Simulation summary

Q: What does binary-encounter-Bethe (BEB) theory on Hartree-Fock orbitals with an ωB97M-V threshold give for gaseous Si3H8 (name: trisilane) (remark: not checked against measurements)?
A: The total electron-impact ionization cross section at 10 eV is 0.00447 Å², the total electron-impact ionization cross section at 12 eV is 0.469 Å², the total electron-impact ionization cross section at 15 eV is 2.23 Å², the total electron-impact ionization cross section at 20 eV is 5.63 Å², the total electron-impact ionization cross section at 30 eV is 10.1 Å² and the total electron-impact ionization cross section at 50 eV is 12.8 Å².

Q: What does binary-encounter-Bethe (BEB) theory on Hartree-Fock orbitals with an ωB97M-V threshold give for gaseous SnMe3(NCO) (name: (isocyanato)trimethyltin) (remark: not checked against measurements)?
A: The total electron-impact ionization cross section at 10 eV is 0.0187 Å², the total electron-impact ionization cross section at 12 eV is 0.389 Å², the total electron-impact ionization cross section at 15 eV is 1.54 Å², the total electron-impact ionization cross section at 20 eV is 4.98 Å², the total electron-impact ionization cross section at 30 eV is 10.4 Å² and the total electron-impact ionization cross section at 50 eV is 15.0 Å².

Task: estimate the binary-encounter-Bethe (BEB) theory on Hartree-Fock orbitals with an ωB97M-V threshold result for gaseous FeS (name: iron monosulfide) (remark: not checked against measurements; Hartree-Fock's electronic state may differ from DFT's).
Answer: total electron-impact ionization cross section at 10 eV 0.306 Å², total electron-impact ionization cross section at 12 eV 0.888 Å², total electron-impact ionization cross section at 15 eV 2.09 Å², total electron-impact ionization cross section at 20 eV 3.67 Å², total electron-impact ionization cross section at 30 eV 5.53 Å² and total electron-impact ionization cross section at 50 eV 6.75 Å²

Q: What does binary-encounter-Bethe (BEB) theory on Hartree-Fock orbitals with an ωB97M-V threshold give for gaseous Se(NH2)(NEtMe) (name: amido(ethylmethylamido)selenium) (remark: not checked against measurements)?
A: The total electron-impact ionization cross section at 10 eV is 0.405 Å², the total electron-impact ionization cross section at 12 eV is 1.25 Å², the total electron-impact ionization cross section at 15 eV is 2.86 Å², the total electron-impact ionization cross section at 20 eV is 6.41 Å², the total electron-impact ionization cross section at 30 eV is 11.7 Å² and the total electron-impact ionization cross section at 50 eV is 16.0 Å².

Q: What does binary-encounter-Bethe (BEB) theory on Hartree-Fock orbitals with an ωB97M-V threshold give for gaseous Zn(allyl)Cl (name: (allyl)chlorozinc) (remark: not checked against measurements)?
A: The total electron-impact ionization cross section at 10 eV is 0.163 Å², the total electron-impact ionization cross section at 12 eV is 0.525 Å², the total electron-impact ionization cross section at 15 eV is 1.98 Å², the total electron-impact ionization cross section at 20 eV is 4.82 Å², the total electron-impact ionization cross section at 30 eV is 8.86 Å² and the total electron-impact ionization cross section at 50 eV is 12.3 Å².

Task: estimate the binary-encounter-Bethe (BEB) theory on Hartree-Fock orbitals with an ωB97M-V threshold result for gaseous AlCl(SMe) (name: chloro(methanethiolato)aluminium) (remark: not checked against measurements).
Answer: total electron-impact ionization cross section at 10 eV 0.357 Å², total electron-impact ionization cross section at 12 eV 1.11 Å², total electron-impact ionization cross section at 15 eV 2.82 Å², total electron-impact ionization cross section at 20 eV 5.98 Å², total electron-impact ionization cross section at 30 eV 9.89 Å² and total electron-impact ionization cross section at 50 eV 12.6 Å²

Task: estimate the binary-encounter-Bethe (BEB) theory on Hartree-Fock orbitals with an ωB97M-V threshold result for gaseous PEt (name: ethylphosphorus) (remark: not checked against measurements).
Answer: total electron-impact ionization cross section at 10 eV 0.336 Å², total electron-impact ionization cross section at 12 eV 0.951 Å², total electron-impact ionization cross section at 15 eV 2.04 Å², total electron-impact ionization cross section at 20 eV 4.16 Å², total electron-impact ionization cross section at 30 eV 7.08 Å² and total electron-impact ionization cross section at 50 eV 9.19 Å²

Q: What does binary-encounter-Bethe (BEB) theory on Hartree-Fock orbitals with an ωB97M-V threshold give for gaseous WCl5(OH2) (name: aquapentachlorotungsten) (remark: not checked against measurements; its ionization threshold is unsure; Hartree-Fock's electronic state may differ from DFT's)?
A: The total electron-impact ionization cross section at 10 eV is 0.104 Å², the total electron-impact ionization cross section at 12 eV is 0.292 Å², the total electron-impact ionization cross section at 15 eV is 2.20 Å², the total electron-impact ionization cross section at 20 eV is 7.18 Å², the total electron-impact ionization cross section at 30 eV is 14.1 Å² and the total electron-impact ionization cross section at 50 eV is 19.8 Å².

Task: estimate the binary-encounter-Bethe (BEB) theory on Hartree-Fock orbitals with an ωB97M-V threshold result for gaseous Nb(SiH3)Cl4 (name: tetrachloro(silyl)niobium) (remark: not checked against measurements; Hartree-Fock's electronic state may differ from DFT's).
Answer: total electron-impact ionization cross section at 10 eV 0.0774 Å², total electron-impact ionization cross section at 12 eV 0.403 Å², total electron-impact ionization cross section at 15 eV 2.04 Å², total electron-impact ionization cross section at 20 eV 7.12 Å², total electron-impact ionization cross section at 30 eV 13.8 Å² and total electron-impact ionization cross section at 50 eV 18.9 Å²

Task: estimate the binary-encounter-Bethe (BEB) theory on Hartree-Fock orbitals with an ωB97M-V threshold result for gaseous GeCl2(SMe2) (name: dichloro(dimethyl sulfide)germanium) (remark: not checked against measurements).
Answer: total electron-impact ionization cross section at 10 eV 0.251 Å², total electron-impact ionization cross section at 12 eV 0.909 Å², total electron-impact ionization cross section at 15 eV 3.24 Å², total electron-impact ionization cross section at 20 eV 7.60 Å², total electron-impact ionization cross section at 30 eV 13.6 Å² and total electron-impact ionization cross section at 50 eV 18.2 Å²

Task: estimate the binary-encounter-Bethe (BEB) theory on Hartree-Fock orbitals with an ωB97M-V threshold result for gaseous IrI3 (name: iridium triiodide) (remark: not checked against measurements; its ionization threshold is unsure; Hartree-Fock's electronic state may differ from DFT's; a ground state's spin is unsure).
Answer: total electron-impact ionization cross section at 10 eV 0.796 Å², total electron-impact ionization cross section at 12 eV 2.78 Å², total electron-impact ionization cross section at 15 eV 6.35 Å², total electron-impact ionization cross section at 20 eV 11.6 Å², total electron-impact ionization cross section at 30 eV 17.4 Å² and total electron-impact ionization cross section at 50 eV 20.8 Å²

Task: estimate the binary-encounter-Bethe (BEB) theory on Hartree-Fock orbitals with an ωB97M-V threshold result for gaseous Sb(SiH3)2 (name: bis(silyl)antimony) (remark: not checked against measurements).
Answer: total electron-impact ionization cross section at 10 eV 0.491 Å², total electron-impact ionization cross section at 12 eV 1.71 Å², total electron-impact ionization cross section at 15 eV 3.87 Å², total electron-impact ionization cross section at 20 eV 7.41 Å², total electron-impact ionization cross section at 30 eV 11.7 Å² and total electron-impact ionization cross section at 50 eV 14.0 Å²

Task: estimate the binary-encounter-Bethe (BEB) theory on Hartree-Fock orbitals with an ωB97M-V threshold result for gaseous P(SH)3 (name: tris(sulfanyl)phosphine) (remark: not checked against measurements).
Answer: total electron-impact ionization cross section at 10 eV 0.290 Å², total electron-impact ionization cross section at 12 eV 1.24 Å², total electron-impact ionization cross section at 15 eV 3.37 Å², total electron-impact ionization cross section at 20 eV 7.11 Å², total electron-impact ionization cross section at 30 eV 11.8 Å² and total electron-impact ionization cross section at 50 eV 14.9 Å²

Q: What does binary-encounter-Bethe (BEB) theory on Hartree-Fock orbitals with an ωB97M-V threshold give for gaseous PtHMe3 (name: hydridotrimethylplatinum) (remark: not checked against measurements; Hartree-Fock's electronic state may differ from DFT's)?
A: The total electron-impact ionization cross section at 10 eV is 0.345 Å², the total electron-impact ionization cross section at 12 eV is 0.776 Å², the total electron-impact ionization cross section at 15 eV is 2.21 Å², the total electron-impact ionization cross section at 20 eV is 5.70 Å², the total electron-impact ionization cross section at 30 eV is 10.6 Å² and the total electron-impact ionization cross section at 50 eV is 14.6 Å².

Q: What does binary-encounter-Bethe (BEB) theory on Hartree-Fock orbitals with an ωB97M-V threshold give for gaseous YMe3 (name: trimethylyttrium) (remark: not checked against measurements; Hartree-Fock's electronic state may differ from DFT's)?
A: The total electron-impact ionization cross section at 10 eV is 0.569 Å², the total electron-impact ionization cross section at 12 eV is 1.64 Å², the total electron-impact ionization cross section at 15 eV is 3.58 Å², the total electron-impact ionization cross section at 20 eV is 7.20 Å², the total electron-impact ionization cross section at 30 eV is 11.6 Å² and the total electron-impact ionization cross section at 50 eV is 14.7 Å².

Q: What does binary-encounter-Bethe (BEB) theory on Hartree-Fock orbitals with an ωB97M-V threshold give for gaseous Ta(GeH3)Cl4 (name: tetrachloro(germyl)tantalum) (remark: not checked against measurements; Hartree-Fock's electronic state may differ from DFT's)?
A: The total electron-impact ionization cross section at 10 eV is 0.0752 Å², the total electron-impact ionization cross section at 12 eV is 0.428 Å², the total electron-impact ionization cross section at 15 eV is 2.19 Å², the total electron-impact ionization cross section at 20 eV is 7.31 Å², the total electron-impact ionization cross section at 30 eV is 14.0 Å² and the total electron-impact ionization cross section at 50 eV is 19.1 Å².

Task: estimate the binary-encounter-Bethe (BEB) theory on Hartree-Fock orbitals with an ωB97M-V threshold result for gaseous SbBr2 (name: antimony dibromide) (remark: not checked against measurements).
Answer: total electron-impact ionization cross section at 10 eV 0.292 Å², total electron-impact ionization cross section at 12 eV 0.947 Å², total electron-impact ionization cross section at 15 eV 3.20 Å², total electron-impact ionization cross section at 20 eV 6.48 Å², total electron-impact ionization cross section at 30 eV 10.2 Å² and total electron-impact ionization cross section at 50 eV 12.4 Å²

Task: estimate the binary-encounter-Bethe (BEB) theory on Hartree-Fock orbitals with an ωB97M-V threshold result for gaseous Sn(OH)(dmamp) (name: (1-dimethylamino-2-methyl-2-propoxo)(hydroxo)tin) (remark: not checked against measurements).
Answer: total electron-impact ionization cross section at 10 eV 0.424 Å², total electron-impact ionization cross section at 12 eV 1.08 Å², total electron-impact ionization cross section at 15 eV 2.96 Å², total electron-impact ionization cross section at 20 eV 7.90 Å², total electron-impact ionization cross section at 30 eV 15.7 Å² and total electron-impact ionization cross section at 50 eV 22.4 Å²

Q: What does binary-encounter-Bethe (BEB) theory on Hartree-Fock orbitals with an ωB97M-V threshold give for gaseous ZrCl(NH2)3 (name: triamidochlorozirconium) (remark: not checked against measurements; Hartree-Fock's electronic state may differ from DFT's)?
A: The total electron-impact ionization cross section at 10 eV is 0.0450 Å², the total electron-impact ionization cross section at 12 eV is 0.522 Å², the total electron-impact ionization cross section at 15 eV is 2.25 Å², the total electron-impact ionization cross section at 20 eV is 5.62 Å², the total electron-impact ionization cross section at 30 eV is 10.2 Å² and the total electron-impact ionization cross section at 50 eV is 14.0 Å².

Q: What does binary-encounter-Bethe (BEB) theory on Hartree-Fock orbitals with an ωB97M-V threshold give for gaseous WOBr3 (name: tribromooxotungsten) (remark: not checked against measurements; Hartree-Fock's electronic state may differ from DFT's)?
A: The total electron-impact ionization cross section at 10 eV is 0.159 Å², the total electron-impact ionization cross section at 12 eV is 0.417 Å², the total electron-impact ionization cross section at 15 eV is 2.28 Å², the total electron-impact ionization cross section at 20 eV is 6.33 Å², the total electron-impact ionization cross section at 30 eV is 11.4 Å² and the total electron-impact ionization cross section at 50 eV is 15.3 Å².

Task: estimate the binary-encounter-Bethe (BEB) theory on Hartree-Fock orbitals with an ωB97M-V threshold result for gaseous Ga(NH2)3 (name: triamidogallium) (remark: not checked against measurements).
Answer: total electron-impact ionization cross section at 10 eV 0.0944 Å², total electron-impact ionization cross section at 12 eV 0.591 Å², total electron-impact ionization cross section at 15 eV 1.64 Å², total electron-impact ionization cross section at 20 eV 3.70 Å², total electron-impact ionization cross section at 30 eV 6.80 Å² and total electron-impact ionization cross section at 50 eV 9.57 Å²

Task: estimate the binary-encounter-Bethe (BEB) theory on Hartree-Fock orbitals with an ωB97M-V threshold result for gaseous PMe2(iPr) (name: isopropyldimethylphosphine) (remark: not checked against measurements).
Answer: total electron-impact ionization cross section at 10 eV 0.453 Å², total electron-impact ionization cross section at 12 eV 1.02 Å², total electron-impact ionization cross section at 15 eV 2.48 Å², total electron-impact ionization cross section at 20 eV 6.42 Å², total electron-impact ionization cross section at 30 eV 12.2 Å² and total electron-impact ionization cross section at 50 eV 16.8 Å²

Q: What does binary-encounter-Bethe (BEB) theory on Hartree-Fock orbitals with an ωB97M-V threshold give for gaseous GaMe2(hfac) (name: (hexafluoroacetylacetonato)dimethylgallium) (remark: not checked against measurements)?
A: The total electron-impact ionization cross section at 10 eV is 0.0452 Å², the total electron-impact ionization cross section at 12 eV is 0.360 Å², the total electron-impact ionization cross section at 15 eV is 1.25 Å², the total electron-impact ionization cross section at 20 eV is 4.32 Å², the total electron-impact ionization cross section at 30 eV is 11.2 Å² and the total electron-impact ionization cross section at 50 eV is 18.8 Å².

Task: estimate the binary-encounter-Bethe (BEB) theory on Hartree-Fock orbitals with an ωB97M-V threshold result for gaseous YCl2I (name: dichloroiodoyttrium) (remark: not checked against measurements; Hartree-Fock's electronic state may differ from DFT's).
Answer: total electron-impact ionization cross section at 10 eV 0.0258 Å², total electron-impact ionization cross section at 12 eV 0.803 Å², total electron-impact ionization cross section at 15 eV 3.31 Å², total electron-impact ionization cross section at 20 eV 7.36 Å², total electron-impact ionization cross section at 30 eV 11.8 Å² and total electron-impact ionization cross section at 50 eV 14.9 Å²

Task: estimate the binary-encounter-Bethe (BEB) theory on Hartree-Fock orbitals with an ωB97M-V threshold result for gaseous CI4 (name: tetraiodomethane) (remark: not checked against measurements).
Answer: total electron-impact ionization cross section at 10 eV 0.658 Å², total electron-impact ionization cross section at 12 eV 3.03 Å², total electron-impact ionization cross section at 15 eV 7.22 Å², total electron-impact ionization cross section at 20 eV 13.0 Å², total electron-impact ionization cross section at 30 eV 19.2 Å² and total electron-impact ionization cross section at 50 eV 22.6 Å²

Q: What does binary-encounter-Bethe (BEB) theory on Hartree-Fock orbitals with an ωB97M-V threshold give for gaseous TiCl(OH)2 (name: chlorodihydroxotitanium) (remark: not checked against measurements; Hartree-Fock's electronic state may differ from DFT's)?
A: The total electron-impact ionization cross section at 10 eV is 0.101 Å², the total electron-impact ionization cross section at 12 eV is 0.227 Å², the total electron-impact ionization cross section at 15 eV is 1.18 Å², the total electron-impact ionization cross section at 20 eV is 3.33 Å², the total electron-impact ionization cross section at 30 eV is 6.38 Å² and the total electron-impact ionization cross section at 50 eV is 9.03 Å².

Q: What does binary-encounter-Bethe (BEB) theory on Hartree-Fock orbitals with an ωB97M-V threshold give for gaseous OsS2 (name: osmium disulfide) (remark: not checked against measurements; its ionization threshold is unsure; Hartree-Fock's electronic state may differ from DFT's)?
A: The total electron-impact ionization cross section at 10 eV is 0.247 Å², the total electron-impact ionization cross section at 12 eV is 1.10 Å², the total electron-impact ionization cross section at 15 eV is 2.88 Å², the total electron-impact ionization cross section at 20 eV is 5.87 Å², the total electron-impact ionization cross section at 30 eV is 9.42 Å² and the total electron-impact ionization cross section at 50 eV is 11.9 Å².

Task: estimate the binary-encounter-Bethe (BEB) theory on Hartree-Fock orbitals with an ωB97M-V threshold result for gaseous IrH (name: iridium monohydride) (remark: not checked against measurements; Hartree-Fock's electronic state may differ from DFT's).
Answer: total electron-impact ionization cross section at 10 eV 0.197 Å², total electron-impact ionization cross section at 12 eV 0.889 Å², total electron-impact ionization cross section at 15 eV 2.23 Å², total electron-impact ionization cross section at 20 eV 4.03 Å², total electron-impact ionization cross section at 30 eV 6.06 Å² and total electron-impact ionization cross section at 50 eV 7.36 Å²

Q: What does binary-encounter-Bethe (BEB) theory on Hartree-Fock orbitals with an ωB97M-V threshold give for gaseous GaH2Et (name: ethyldihydridogallium) (remark: not checked against measurements)?
A: The total electron-impact ionization cross section at 10 eV is 0.0302 Å², the total electron-impact ionization cross section at 12 eV is 0.404 Å², the total electron-impact ionization cross section at 15 eV is 1.37 Å², the total electron-impact ionization cross section at 20 eV is 3.58 Å², the total electron-impact ionization cross section at 30 eV is 6.62 Å² and the total electron-impact ionization cross section at 50 eV is 9.05 Å².

Task: estimate the binary-encounter-Bethe (BEB) theory on Hartree-Fock orbitals with an ωB97M-V threshold result for gaseous WFCl (name: chlorofluorotungsten) (remark: not checked against measurements; its ionization threshold is unsure; Hartree-Fock's electronic state may differ from DFT's; a ground state's spin is unsure).
Answer: total electron-impact ionization cross section at 10 eV 0.167 Å², total electron-impact ionization cross section at 12 eV 0.551 Å², total electron-impact ionization cross section at 15 eV 1.45 Å², total electron-impact ionization cross section at 20 eV 3.33 Å², total electron-impact ionization cross section at 30 eV 5.93 Å² and total electron-impact ionization cross section at 50 eV 7.97 Å²

Q: What does binary-encounter-Bethe (BEB) theory on Hartree-Fock orbitals with an ωB97M-V threshold give for gaseous Te(OH)(OiPr) (name: hydroxo(isopropoxo)tellurium) (remark: not checked against measurements)?
A: The total electron-impact ionization cross section at 10 eV is 0.503 Å², the total electron-impact ionization cross section at 12 eV is 1.06 Å², the total electron-impact ionization cross section at 15 eV is 2.36 Å², the total electron-impact ionization cross section at 20 eV is 5.55 Å², the total electron-impact ionization cross section at 30 eV is 10.4 Å² and the total electron-impact ionization cross section at 50 eV is 14.5 Å².

Task: estimate the binary-encounter-Bethe (BEB) theory on Hartree-Fock orbitals with an ωB97M-V threshold result for gaseous PdCl (name: palladium monochloride) (remark: not checked against measurements; Hartree-Fock's electronic state may differ from DFT's).
Answer: total electron-impact ionization cross section at 10 eV 0.0462 Å², total electron-impact ionization cross section at 12 eV 0.701 Å², total electron-impact ionization cross section at 15 eV 2.03 Å², total electron-impact ionization cross section at 20 eV 4.18 Å², total electron-impact ionization cross section at 30 eV 6.79 Å² and total electron-impact ionization cross section at 50 eV 8.77 Å²